First-principles data

Crystal  Method  Shortest interfacial Ti–Si bond, adsorbate Ti to surface Si [Å]  Shortest Ti_ads–Ti_surf distance [Å]  Shortest interfacial O–Si bond, adsorbate O to surface Si [Å]  Longest C–C bond in the adsorbed species [Å]  Longest Ti-O bond length in the adsorbate [Å]  Longest C-O bond length in the adsorbate [Å]
Ti(CH3CH(CH3)O)4 adsorbed on Si-terminated C54-TiSi2(111)  rev-vdW-DF2  2.87  2.97  1.74  1.53  2.15  1.47